crystal, space group, case, theory, remark, result
ScGe3, "Cmcm, #63", -, r2SCAN, -, K_0 86 GPa
InAg2Te3, "Cc, #9", -, r²SCAN+rVV10, -, ρ 6.10 g/cc; decomposition energy ΔE_d (compound minus competing phases) 53 meV/atom; E_coh 2.91 eV atom⁻¹; D(E_F) 0.47 per eV per atom
(100)-oriented Cu32Ba15GeO32 surface, "I-4m2, #119", -, r2SCAN, may be polar, surface energy per unit area 0.64 J/m2
Sr5Tl3, I4/mcm, (112) surface, PBEsol, -, surface energy per unit area 0.49 J/m2
SiPN3, "Cc, #9", -, r2SCAN, -, formation energy from the elements -0.81 eV atom⁻¹
Sc4SeS2, R-3m, -, r²SCAN+rVV10, -, mean atomic volume 19.6 Å³ per atom
GeSb4Se4, "P-3m1, #164", -, r²SCAN+rVV10, -, "specific surface energy of the easiest face in its most favourable termination 0.21 J/m2; Φ (lowest-energy face, lowest-energy termination) 4.82 eV"
ScTi2Al5, I4/mmm, -, r2SCAN, -, G-modulus 81 GPa; Young modulus 193 GPa
(010)-oriented WCrO4 surface, "Cmmm, #65", -, PET-MAD, -, "adsorption energy of intact H2 from a machine-learned potential, with geometries optimized by the same potential -0.57 eV"
V16NSe15, Cm, -, r2SCAN, the magnetic order is undecided, total magnetic moment per atom 0.03 μB per atom
(10-11)-oriented ReNb3Zr2 surface, "R-3m, #166", -, r2SCAN, -, surface energy per unit area 2.41 J/m2
Hf4ScN5, "Immm, #71", -, r2SCAN, -, ρ 11.95 g/cc; decomposition energy ΔE_d (compound minus competing phases) 16 meV/atom; E_coh 7.32 eV atom⁻¹; D(E_F) 0.28 per eV per atom